HSE06+SOC gives B for Ge in plane 4 (site 3, with 2 Ge and 2 Si as neighbours) at a contact of amorphous Ti0.50(Si,Ge)0.50 on Si0.5Ge0.5, sample 1 a segregation energy from the bulk of -0.4 eV and a shift of the electron barrier of 0.950 eV. r2SCAN gives the Ru (20-21) grain boundary with O at interstitial site 1 an excess volume of 0.386 Å and a specific resistance of 0.823 fΩ m². r²SCAN (VASP, unrelaxed, k points: 4) predicts that P_Si at the a-Ti0.50(Si,Ge)0.50/Si0.5Ge0.5 contact (sample 1, plane 3, site 1, neighbours: 2 Ge, 2 Si) has a segregation energy from the bulk of -0.48 eV and a shift of the electron barrier of -0.547 eV. HSE06+SOC gives Ga_Si at the a-Ni0.50(Si,Ge)0.50/Si0.5Ge0.5 contact (sample 1, plane 2, site 2, neighbours: 2 Ge, 2 Si) a segregation energy from the bulk of -0.58 eV and a shift of the electron barrier of 0.310 eV. HSE06 (VASP, free layers: 2, k points: 12, layers: 4) gives O/Al/Rh/Al(111) at +2% strain a O adsorption energy at 1/4 ML of -4.28 eV and a change in work function at 1/4 ML of 0.30 eV. r2SCAN gives a-Ti0.50Si0.50/Si contact sample 1 with interstitial P in the film (site 2, neighbors: 1 Ti, 4 Si) a volume added by the dopant of 9.98 Å³, an energy left once the dopant is taken out of 0.00064 eV and a volume change left once the dopant is taken out, in size of 0.026 Å³. r²SCAN (VASP, on a learned potential's structure, cutoff ev: 450, mesh ang: 32, semicore: True) predicts that a Σ3(112) grain boundary in W with H in hole 3 and Si for its tight atom has a segregation energy per defect of -0.0500 eV and a boundary energy of 0.71 J/m². r2SCAN gives a Σ13(510) Mo grain boundary with O substituted at the tight site a segregation energy per defect of -1.62 eV, a boundary energy of 0.93 J/m² and an excess volume of 0.640 Å. HSE06+SOC predicts that Ga_Si at the a-Ti0.62(Si,Ge)0.38/Si0.5Ge0.5 contact (sample 1, plane 3, site 1, neighbours: 2 Ge, 2 Si) has a segregation energy from the bulk of -0.4 eV and a shift of the electron barrier of 0.446 eV. r²SCAN (our DFT code, on VASP's structure, k points: 4, spin orbit: False) gives a-Hf0.50Si0.50/Si contact sample 4 with interstitial S in the film (site 3, neighbors: 1 Hf, 5 Si) a segregation energy from the bulk of -2.97 eV and a shift of the electron barrier of -0.092 eV. r²SCAN (our DFT code, free layers: 2, k points: 12, layers: 4) gives oxygen on +1%-strained Re_ML/W(110) a O adsorption energy from 1/2 to 1 ML of -3.00 eV. RPA (GPAW, free layers: 2, layers: 4) gives oxygen on a monolayer of Mo on Pt on Pd(111) a O adsorption energy at 1/4 ML of -4.15 eV and a O adsorption energy from 1/4 to 1/2 ML of -4.27 eV. r2SCAN predicts that the Ru (10-14) grain boundary with C at interstitial site 1 has a segregation energy per defect of -1.66 eV, a boundary energy of 0.872 J/m², an excess volume of 0.385 Å and a specific resistance of 0.675 fΩ m². LDA (SIESTA, on a learned potential's structure, single-ζ) predicts that the Σ19(331) GB of Cu decorated with S in interstice 1 has a specific resistance of 0.899 fΩ m². HSE06 (our DFT code, free layers: 2, k points: 12, layers: 4) predicts that oxygen on +4%-strained Tc_ML/Ir(111) has a O adsorption energy at 1/4 ML of -4.15 eV, a O adsorption energy from 1/4 to 1/2 ML of -3.69 eV and a change in work function at 1/4 ML of -0.02 eV. HSE06 (VASP, on relaxed structures, arrangements: 3) gives H (q = +1) diffusing via the O-Si⁴⁺-O path in amorphous SiO2 (model A, site 40, Si-O-Si bond angles of 128° and 128°) a formation energy relative to the atom in crystalline Si and a host with the same charge of -5.30 eV. r²SCAN (VASP, relaxed, arrangements: 3) predicts that Si hopping along Si³⁺-O-Si⁴⁺ in amorphous SiO2 with an oxygen vacancy (across 4: Si-O-Si 119°) has an energy change in the hop of 0.120 eV. the mean of r²SCAN and BEEF-vdW gives oxygen adsorbed on Mo(110) after dosing 1 L O2 at 450 K an adsorption energy of the last O atoms of -4.27 eV and a mean O adsorption energy of -4.19 eV. BEEF-vdW (VASP) gives chemisorbed O on 1 ML Ru/Re(0001) after dosing 30 L of O2 at 200 K an adsorption energy of the last O atoms of -1.82 eV and a mean O adsorption energy of -2.18 eV. r²SCAN (our DFT code, on a learned potential's structure, mesh ang: 32) gives the Σ19(331) GB of Rh decorated with S in interstice 1 a segregation energy per defect of -1.41 eV and a boundary energy of -0.16 J/m². HSE06 gives B migration along the Si⁰-Si¹⁺-O path at the Si(001)/SiO2 interface (model A, entry 29: Si-Si bond length 2.37 Å, Si-O-Si bond angle 141°) under -1.2% strain a formation energy relative to the atom in crystalline Si of 2.69 eV, an energy change in the hop of -0.840 eV and a migration barrier of 0.25 eV. RPA (VASP, free layers: 2, k points: 12, layers: 4) predicts that O on Ir(111) under -1.4% strain has a O adsorption energy at 1/4 ML of -1.52 eV. r²SCAN (VASP, relaxed, k points: 4) gives the Ga-for-Si substitution in layer 2 of a-Ti0.50Si0.50/Si interface sample 9 (site 4, NN: 2 Ti + 4 Si) a segregation energy from the bulk of -1.38 eV, a shift of the electron barrier of 0.082 eV and a volume added by the dopant of 0.486 Å³. r2SCAN gives As_Si at the a-Ti0.50Si0.50/Si contact (plane 4, site 4, 4 Si neighbours, sample 15) a volume added by the dopant of 2.87 Å³, an energy left once the dopant is taken out of 0.00021 eV and a volume change left once the dopant is taken out, in size of 0.11 Å³.